ordered InSbS1.5Te1.5 [Cm]
functional: PET-OMat-S+D3(BJ) (machine-learned potential)
mean atomic volume: 27 Å3/atom

GaS, sheet, on the lattice of GaSe
functional: PBE
electron affinity: 4.8 eV